Compound; Space group; System; Theory; Remark; Result
amorphous In-Ga-Zn-O (In:Ga:Zn = 2:1:1); -; "Ga atom (bonded to 6 O; 3.72 Å from the defect) at an O vacancy holding one H (charge +1; as H on metal; the missing O was bonded to 2 Ga and 1 Zn; nearest metals Ga at 1.9 Å, Zn at 1.9 Å, Ga at 2.4 Å, Ga at 2.4 Å and Ga at 3.4 Å)"; r2SCAN meta-GGA; "not checked against measurements; a learned potential made the glass; without the cell's charged background, about 0.2 eV higher per unit of positive charge; with the core hole its sign may differ"; "initial-state Ga 1s core-level shift (CLS) from the mean Ga binding energy in the defect-free film 0.09 eV; initial-state Ga 1s core-level shift (CLS) from the same atom's binding energy in the pristine structure 0.03 eV"
InMe3 adsorbed on hydroxylated wurtzite ZnO(10-10), with 3.0 terminal OH, 3.0 bridging OH and 3.0 H2O per nm²; -; coverage 0.75 × 10¹⁴ cm⁻², molecular state; r²SCAN+rVV10; a bond of the surface opens; "shortest interfacial In-O bond, adsorbate In to substrate O 2.26 Å; largest adsorption-induced change in In-C bond length 0.038 Å"
amorphous In-Ga-Zn-O (In:Ga:Zn = 5:1:3); -; "O atom (bonded to 1 In and 2 Zn; to 1 In and 3 Zn without the defect; 3.13 Å from the defect) at interstitial H (charge -1; as H on metal; nearest metals Zn at 1.7 Å, In at 2.0 Å, In at 3.0 Å, Zn at 3.1 Å and In at 3.5 Å)"; LAK on r²SCAN geometries; "such values missed their lab check; a learned potential made the glass; usually not the lowest form at this charge"; ¹⁷O quadrupolar coupling constant C_Q 2.59 MHz
regular Hf-O bond near the interface of HfO2 on Si(001); -; 1.7 Å into the amorphous HfO2 from interface 1, the upper (001) face of Si against HfO2, total charge 0, reaction: among the atoms of Hf-O + H2, a step that breaks Si-O and H-H and forms Si-H, O-Hf and O-H; r²SCAN+rVV10; "one path at one site in one model; a more direct path may be much lower; an end point may not be fully relaxed; more than one step, with one saddle converged; not checked against measurements"; reverse activation energy 0.95 eV
Al(CH₃)₂(ads) + TiCl₄(ads) → Al(CH₃)₂Cl(ads) + TiCl₃(ads) on Al-terminated γ-TiAl(110); -; -; r²SCAN+rVV10//rev-vdW-DF2; "this method puts whole depositions too far uphill; the energy of spin polarization is rev-vdW-DF2's; the slab's lower magnetic state isn't used"; reaction energy with each species adsorbed separately 0.07 eV
the reaction W((CH3)3CN)2(N(CH3)2)2* → W((CH3)3CN)(N(CH3)2)2* + (CH3)3CN* on Si-terminated tetragonal WSi2(112); -; -; rev-vdW-DF2; -; "transition-state W–N bond length for the bond being broken 2.77 Å; imaginary frequency of the transition state (magnitude, rigid slab) 85 1/cm; net QTAIM charge on the adsorbate in the transition state -1.48 e; ZPE(TS) − ZPE(reactant state) -0.05 eV"
amorphous In-Ga-Zn-O (In:Ga:Zn = 1:3:6); -; "Zn atom (neighbours O at 1.94, 1.97, 1.97 and 2.15 Å; nearest metal Ga at 2.73 Å; 2.83 Å from the defect) at an O vacancy (charge +1; the missing O was bonded to 1 In, 1 Ga and 2 Zn; nearest metals Zn at 1.8 Å, Zn at 1.9 Å, Ga at 2.3 Å, In at 2.5 Å and Zn at 2.8 Å)"; r2SCAN meta-GGA; "a learned potential made the glass; this form is never the stable one in HSE06"; "s-projected atomic spin population (PAW sphere) -0.001 electrons; p-projected spin density integrated over the atomic PAW sphere 0.001 electrons; atomic d spin population ρ_d within the PAW radius 0.007 electrons"
wurtzite AlN alloyed with Cr at 4.17% of the cation sites; -; stress-free, one Al₄₆Cr₂N₄₈ SQS, most favourable unconstrained ferroelectric reversal path identified in a cell of 48 f.u.; DFT (PBEsol); not checked against measurements; ΔE_sw (switching barrier) 92.9 meV per formula unit
HfO2; Pca21; C on O's site next to interstitial H, in its lowest form at each charge; DD-r²SCAN; not checked against measurements; "relaxation volume for q = -1, E_F at the VBM 7.4 Å³; relaxation volume (charge state -1, electron reservoir at the CBM) 5.6 Å³; ∂E^f/∂ε_biax, (001) plane, tensile ε > 0, q = -1, E_F = VBM -116 meV/%; strain derivative of the defect formation energy under uniaxial tension along [100], charge state -1, Fermi level at the VBM -28 meV/%"
NH₂/NH-terminated β-Si₃N₄(0001) (6.0 NH₂ nm⁻², 6.0 NH nm⁻²); -; "band of the rock of NH2 bonded to Si (the lower in wavenumber of 2 such; 2 modes per cell) at the reacting site after the step N-H* + MoF6 → N-MoF5* + HF, 1.5 nm² supercell"; rev-vdW-DF2; "not checked against measurements; the product may have lower forms; less sure, as it couples to atoms that were held"; out-of-plane IR intensity per cell 0.5 km/mol
single Cu adatom on the Cu_0.75Ag_0.25 surface alloy on Cu(111) (alloyed in the top layer only); -; -; RPBE; "the same calculation in r2SCAN+rVV10 missed its lab check on metal adatoms; the added element's arrangement is assumed"; E_ad, free-atom reference (negative for exothermic adsorption) -2.440 eV
lanthanum-doped AlN, hexagonal BN-like polymorph with planarity enforced, 8.33% cation-site doping; -; zero stress, one Al₄₄La₄N₄₈ special quasirandom structure (SQS); r²SCAN+rVV10; -; "ECN of Al 4.3; mean bond length around Al 1.946 Å; ECN of La 4.9; mean bond length around La 2.323 Å; ECN of N 4.0; mean bond length around N 1.949 Å"
gas-phase abstraction Ru(dmbd)(CO)3 + H → Ru(CH3C(CH2)C(CH2)CH2)(CO)3 + H2; -; dmbd: 2,3-dimethylbutadiene; transition-state theory with Eckart tunneling on ωB97M-V//ωB97X-D3(BJ); not checked against measurements; "decadic logarithm of the reaction rate constant in cm³ per molecule per second at 100 °C in the high-pressure limit -15.2; decadic logarithm of the reaction rate constant in cm³ per molecule per second at 200 °C in the high-pressure limit -14.4; decadic logarithm of the reaction rate constant in cm³ per molecule per second at 300 °C in the high-pressure limit -13.7; decadic logarithm of the reaction rate constant in cm³ per molecule per second at 400 °C in the high-pressure limit -13.2"
amorphous In-Ga-Zn-O (In:Ga:Zn = 3:1:2); -; "Zn atom (bonded to 5 O; 3.71 Å from the defect) at an O vacancy holding two H (charge +2; as one H on metal and a hydroxyl; the missing O was bonded to 2 In, 1 Ga and 1 Zn; nearest metals In at 2.0 Å, In at 2.2 Å, Ga at 2.2 Å, Zn at 2.9 Å and Ga at 3.4 Å)"; r2SCAN meta-GGA; "not checked against measurements; a learned potential made the glass; without the cell's charged background, about 0.2 eV higher per unit of positive charge; with the core hole its sign may differ"; "initial-state Zn 1s core-level shift (CLS) from the mean Zn binding energy in the defect-free film 0.15 eV; initial-state Zn 1s core-level shift (CLS) from the same atom's binding energy in the pristine structure 0.03 eV"
InCl₃ on bare C54-phase TiSi₂(001); -; coverage 0.64 × 10¹⁴ cm⁻², molecular state; r²SCAN+rVV10; "partly dissociated, with a bond stretched by over 18%; the thin slab distorts; the surface is metastable, as it has a lower form; at best metastable, as a reacted form is lower in r2SCAN+rVV10"; "deformation energy of the surface 0.41 eV; adsorbate distortion energy 3.26 eV; ΔE_int of the deformed adsorbate and slab -7.44 eV; non-local dispersion part of the adsorption energy -0.43 eV; adsorption-induced change in zero-point energy 0.01 eV; top harmonic vibrational wavenumber of the adsorbate 354 1/cm"
amorphous Ga₂O₃ (a-Ga₂O₃); -; "Ga atom (bonded to 4 O; 3.64 Å from the defect) at interstitial H (charge -1; as a hydroxyl; nearest metals Ga at 2.6 Å, Ga at 2.6 Å, Ga at 2.8 Å, Ga at 2.9 Å and Ga at 3.1 Å)"; HSE06 on r²SCAN geometries; "such values missed their lab check; a learned potential made the glass; metals trap two of the electrons, and in HSE06 such forms are almost never as stable as charge +1; includes a lasting rearrangement of the glass"; ⁷¹Ga quadrupolar coupling constant C_Q -21.4 MHz
As in place of one Ti atom 4.2 Å below the TiN(100) surface; -; -; BEEF-vdW on rescaled rev-vdW-DF2 geometries; the same calculation in rev-vdW-DF2 missed its lab check on pure metals; E_form(As_Ti) with respect to AsH₃(g) − 3/2 H₂(g) and solid Ti 5.91 eV
single sulfur vacancy in a freestanding 2H-WS₂ monolayer at a biaxial tensile strain of 2%; -; -; HSE06 hybrid DFT; such sites, shapes and spins missed their lab check; "net magnetic moment from spin at q = 0 0.0 Bohr magnetons; net magnetic moment from spin at q = -1 1 Bohr magnetons"
aqueous-phase hydrolysis of the Si-C linkage by H₃O⁺ in the SiF₃-CH₃ cluster representing a low-κ organosilicate dielectric; -; microsolvated by 4 extra waters, 1 mol/L etchant, associative route; ωB97M-V/SMD//B3LYP-D4; "this method missed its lab check; probably too high, as the hydronium must stay beside the bond"; "electronic complexation energy (reactant complex minus separated reactants) -18.1 kJ mol⁻¹; E_elec rel. to isolated reactants (TS1, Si-O formation/H transfer) 25.3 kJ mol⁻¹; ΔE_elec of the intermediate (adduct) vs. separated reactants -1.0 kJ mol⁻¹; electronic energy of the second transition state relative to the separated reactants (Si-O forms, Si-C breaks and H transfer) 112.4 kJ/mol; electronic energy change from the isolated reactants to the product complex -83.7 kJ mol⁻¹"
gas-phase ion-pair formation e⁻ + GaMe(SMe) → GaMe⁺ + SMe⁻ + e⁻; -; -; ωB97M-V//ωB97X-D3(BJ); not checked against measurements; thermochemical threshold at 0 K 7.76 eV
non-crystalline SiO₂; -; reaction Si-O + CH3OH → Si-OCH3 + H-O of one molecule with one Si-O bond, TS structure for a 1.63 Å scissile bond chosen as representative, where the attacked silicon has 4 O ligands and the leaving oxygen binds 2 Si at 126° to the bond; r²SCAN+rVV10; "a learned potential made the glass; the highest of 2 saddles"; "net Bader charge of the silicon atom under attack 3.26 e; Bader charge of the leaving oxygen -1.55 e; q_Bader(O of the molecule) -1.34 e; Bader charge q(H) of the transferred atom 0.67 e"
low-density amorphous InGaZnO₄ (4.75 g/cm³); -; "Ga atom (neighbours O at 1.84, 1.84 and 1.87 Å; H at 1.56 Å; nearest metal In at 2.99 Å; 1.56 Å from the defect) at interstitial H (charge -1; as H on metal; nearest metals Ga at 1.6 Å, Ga at 2.0 Å, Ga at 2.8 Å, Zn at 3.3 Å and In at 3.4 Å)"; r2SCAN meta-GGA; "such values missed their lab check; a learned potential made the glass; usually not the lowest form at this charge"; "⁷¹Ga quadrupolar coupling constant C_Q 19.9 MHz; asymmetry parameter η of the electric field gradient tensor 0.55"
clean Ru(0001) surface; -; "reaction [C6H17N2Si]* + Ru(EtCp)(NC4H4) → EtCp* + [C6H17N2Si]Ru(NC4H4)* (Ru(EtCp)(NC4H4) = (ethylcyclopentadienyl)(pyrrolyl)ruthenium) at a full inhibitor layer of bis(dimethylamino)dimethylsilane (bound by SiMe2(NMe2)2 → SiC6H17N2* + ½ H2; 1.9 per nm²), 10 Pa gas pressure, 1.57 nm² cell"; transition-state theory on r²SCAN+rVV10; "not checked against measurements; from a constrained structure, not a true saddle; with estimated vibrations"; "log₁₀ of the Arrhenius prefactor for the surface reaction starting from the adsorbed state, in s⁻¹, at 250 °C 12.6; log10 of the rate constant from the adsorbed state in s⁻¹ at 250 °C -27.0"
gas-phase dissociation SnMe2(SiH3) → SnMe(SiH3) + CH3; -; -; r²SCAN-D4//ωB97X-D3(BJ); not checked against measurements; BDE at 0 K 1.76 eV
gaseous POCl3⁺; -; doublet, cation of: phosphoryl chloride; ωB97X-D3(BJ); -; largest chlorine–phosphorus–oxygen bond angle 112 °
non-crystalline GeS₂; -; reaction Ge-S + H2O → Ge-OH + H-S of one molecule with one Ge-S bond, for cleavage of one 2.14 Å bond chosen for its low transition- and final-state energies, with attack on Ge bound to 3 S and the leaving S bridging 2 Ge at 100°; rev-vdW-DF2 on r²SCAN+rVV10 geometries; "the same calculation in r2SCAN+rVV10 missed its lab check on reaction energies; a learned potential made the glass; the attacked bond doesn't fully break"; ΔE_rxn (vs. free molecule + empty glass, negative = favourable) -0.66 eV
wz-GaN:Sr,Hf with 4.17% Sr and 4.17% Hf as percentages of all cation sites; -; zero stress, one Ga₄₄Sr₂Hf₂N₄₈ special quasirandom structure (SQS); r2SCAN meta-GGA; not checked against measurements; "static k value perpendicular to the c-axis at fixed strain 10.12; static dielectric constant parallel to c at constant strain, ε_∥^S 11.60"
a-WO₃ with 4.1 OH/nm² (W native oxide model); -; "reaction MoCl5 → MoCl4* + Cl* at a full inhibitor layer of butylphosphonic acid (bound by BuPO3H2 + OH* → PC4H10O3* + H2O; 1.4 per nm²), 10 Pa gas pressure, 1.46 nm² cell"; transition-state theory on rev-vdW-DF2//r²SCAN+rVV10; "not checked against measurements; from a constrained structure, not a true saddle; one patch of a glass that a learned potential made; with estimated vibrations"; log10 of the rate constant from the adsorbed state in s⁻¹ at 400 °C 10.6
bare Si₀.₅Ge₀.₅(100) slab whose surface dimers are buckled with p(2×2) periodicity; -; reaction SiHCl3 → SiHCl2* + Cl*, 1.22 nm² surface unit cell; HSE06-D3(BJ)//r²SCAN+rVV10; "not checked against measurements; one random arrangement of the alloy"; energy change of reaction from isolated reactants to adsorbed products -2.32 eV
Ir (iridium); No. 225; interstitial C paired with Cu substituting for Ir, supercell of 108 sites, pair distance 3.36 Å, 3 shared host neighbours, C with 6 neighbouring Ir; PBEsol on rescaled r²SCAN geometries; not checked against measurements; pair binding energy (positive when binding is favorable) 0.234 eV
Si–O bond-breaking reaction of the SiO₂ model cluster Si(OSiH₃)F₂-OSiH₃ with HO₂⁻ (O–O bond retained) in water; -; microsolvated by 3 extra waters, 1 mol/L etchant, associative route; ωB97M-V/C-PCM//B3LYP-D4; "this method missed its lab check; no saddle was found, so a constrained structure stands in for it"; Gibbs free energy change at 25 °C from the separated reactants to transition state 1 (Si-O bond-forming step) 29.5 kJ mol⁻¹
gaseous SiHBrI2⁻; -; doublet, anion of: bromodiiodosilane; ωB97X-D3(BJ); -; "Si-H internuclear distance 1.487 Å; Si-Br internuclear distance 2.284 Å; Si–I interatomic distance (central atom to ligand) 2.650 Å; θ(Br–Si–H) 101 °; θ(Br–Si–I) 102 °; θ(H–Si–I) 96 °"